DFT-r2SCAN gives a neutral Al vacancy (site 3 of 3) in Al5N4P [I-4m2] (50-atom cell, from the pure elements) an E_form of 5.82 eV.

DFT-HSE06 predicts that V_{Nb} (q = 0) (14-fold site) in Co2NbSn [Pmma, #51] (32-atom supercell, elemental reference states) (remark: doubtful: it includes the strain energy of another functional's geometry) has an E_form of -0.64 eV.

SevenNet-l3i5 (machine-learned potential) gives a neutral Cs vacancy in CsGaP [Immm] (30-atom cell, from the pure elements) an E_form of 1.44 eV.

DFT-r2SCAN gives V_{I} (q = 0) (site 1 of 3) in I5KRb4 [Immm, #71] (30-atom supercell, elemental reference states) an E_form of 4.02 eV.

DFT-HSE06 predicts that V_{Cl} (q = 0) in Br2Cl2Cs2Pt [Pmm2, #25] (28-atom supercell, elemental reference states) has an E_form of 2.82 eV.

SevenNet-l3i5 (machine-learned potential) gives H_{i} (q = 0) in La4O7Rh [C2/m, #12] (36-atom supercell, elemental reference states) an E_form of -0.03 eV.

DFT (LDA) predicts that V_{Cl} (q = 0) in ClO3Tl [R3m, #160] (35-atom supercell, elemental reference states) (remark: doubtful: it includes the strain energy of another functional's geometry) has an E_form of 4.76 eV.

r²SCAN+SOC predicts that V_{Si} (q = 0) in SbSi2Te3Y6 [P-1, #2] (36-atom supercell, elemental reference states) (remark: doubtful: it includes the strain energy of another functional's geometry) has an E_form of 2.75 eV.